Calculated properties

With LDA, we obtain for Cs2AgCeCl6 (space group Fm-3m) a depth of absorption at 30.4 nm by TDDFT of 75.8 nm, a depth of absorption at 58.4 nm by TDDFT of 12.4 nm, a reflectance at 30.4 nm by TDDFT of 0.42 %, a reflectance at 58.4 nm by TDDFT of 5.2 % and a depth of absorption at 30.4 nm over that at 58.4 nm of 6.1. Calculations on Mg6IrGe2H6 (space group I4/mmm) with r²SCAN yield a density of 4.01 g/cm³, an energy above competing phases of 68 meV/atom, a cohesive energy of 2.93 eV/atom and a states at Fermi level of 0.16 per eV per atom. Calculations on KBaP (space group P-62m) with r²SCAN+rVV10 yield an energy of formation of -0.85 eV/atom. With r²SCAN, we obtain for Zr5Pb3Te (space group P63/mcm) a resistivity at 300 K of a square wire 8 nm wide in r2SCAN of 75.4 μΩ cm.